Simulation summary

crystal & symmetry & system & theory & remark & result \\
\hline
NaCu3ZrSe2S2 & Cmm2 & - & DFT-r2SCAN & - & directional harmonic mean hole mass ⟨1/m$_h$*⟩⁻¹ 0.816 m_0 \\
ordered CsMgZn$_3$As$_{0.5}$P$_{2.5}$ & Fmm2 & - & r²SCAN-L & - & directional harmonic mean hole mass ⟨1/m$_h$*⟩⁻¹ 0.461 m_0 \\
ZrMoWO$_8$ & Cc & - & DFT-PBEsol & - & directional harmonic mean hole mass ⟨1/m$_h$*⟩⁻¹ 2.622 m_0; median optical transition energy 6.439 eV; ΔH$_{mix}$ relative to ZrMo$_2$O$_8$ (C2/c) and ZrW$_2$O$_8$ (C2/c) 4.011 meV atom⁻¹ \\
Sr3Ca5Ni2S12 & R32 & - & optPBE-vdW & - & directional harmonic mean hole mass ⟨1/m$_h$*⟩⁻¹ 0.685 m_0 \\
ordered Al$_{0.75}$Ga$_{0.25}$O & C2 & - & DFT-PBEsol & - & directional harmonic mean hole mass ⟨1/m$_h$*⟩⁻¹ 1.056 m_0; G$_{VRH}$ 55.53 GPa; Hill-averaged Young's modulus 140.5 GPa; maximum phonon frequency at Γ (simulation cell) 705.0 cm^-1; ΔH$_{mix}$ relative to GaO (Immm) and AlO (Immm) -27.87 meV atom⁻¹; Voigt-Reuss-Hill Poisson ratio ν$_{VRH}$ 0.265 \\
Na$_2$LiRh$_3$S$_6$ & R-3 & - & DFT-PBEsol & - & directional harmonic mean hole mass ⟨1/m$_h$*⟩⁻¹ 1.292 m_0; G$_{VRH}$ 36.93 GPa; Hill-averaged Young's modulus 94.91 GPa; maximum phonon frequency at Γ (simulation cell) 352.1 cm^-1; ΔH$_{mix}$ relative to LiRhS$_2$ (P-3m1) and NaRhS$_2$ (P-3m1) 13.96 meV atom⁻¹; Voigt-Reuss-Hill Poisson ratio ν$_{VRH}$ 0.285 \\
NaLiRaSnSe$_4$ & I-4 & - & DFT-HSE06 & - & directional harmonic mean hole mass ⟨1/m$_h$*⟩⁻¹ 1.098 m_0; ΔH$_{mix}$ relative to Li$_2$RaSnSe$_4$ (I-42m) and Na$_2$RaSnSe$_4$ (I-42m) -8.662 meV atom⁻¹ \\
CsSnBiI$_5$Br & Cc & - & DFT-r2SCAN & - & directional harmonic mean hole mass ⟨1/m$_h$*⟩⁻¹ 1.650 m_0 \\
ordered In$_{0.8}$Al$_{0.2}$As$_{0.2}$Sb$_{0.8}$ & Imm2 & - & DFT-r2SCAN & doubtful: the gap is so narrow that the bands may be inverted & directional harmonic mean hole mass ⟨1/m$_h$*⟩⁻¹ 0.058 m_0 \\
ordered Hg$_{0.4}$Zn$_{0.6}$Te & Cm & - & DFT (LDA) & doubtful: the gap is so narrow that the bands may be inverted & directional harmonic mean hole mass ⟨1/m$_h$*⟩⁻¹ 0.057 m_0 \\
SrMg$_5$Se$_6$ & C2/m & - & DFT (LDA) & - & directional harmonic mean hole mass ⟨1/m$_h$*⟩⁻¹ 0.344 m_0 \\
BiRhBr$_6$ & C2 & ultrathin sheet, 2L & r²SCAN+rVV10 & doubtful & directional harmonic mean hole mass ⟨1/m$_h$*⟩⁻¹ 3.863 m_0 \\
ordered Ba$_{0.2}$Ca$_{0.8}$Te$_{0.2}$Se$_{0.8}$ & C2/m & - & DFT-PBEsol & - & directional harmonic mean hole mass ⟨1/m$_h$*⟩⁻¹ 0.416 m_0; maximum phonon frequency at Γ (simulation cell) 209.6 cm^-1; ΔH$_{mix}$ relative to BaCa$_4$Te$_5$ (C2/m) and BaCa$_4$Se$_5$ (C2/m) 7.414 meV atom⁻¹ \\
orthorhombic silicon diphosphide & Pnma & - & rVV10 & - & directional harmonic mean hole mass ⟨1/m$_h$*⟩⁻¹ 0.653 m_0 \\
Mg$_2$MnI$_6$ & P-31m & - & DFT-r2SCAN & doubtful & directional harmonic mean hole mass ⟨1/m$_h$*⟩⁻¹ 1.127 m_0 \\
ScInGaCrO$_6$ & R3 & - & mBJ & - & directional harmonic mean hole mass ⟨1/m$_h$*⟩⁻¹ 4.610 m_0; maximum site-projected spin moment 2.744 Bohr magnetons \\